DFT results

Formula	Symmetry	Theory	Average volume per atom [Å^3/atom]
Nb5 Sb1 Se3	Cm, no. 8	r2SCAN+rVV10	19.3
Ca2 O9 Ti5	P-1, no. 2	r2SCAN+U	11.1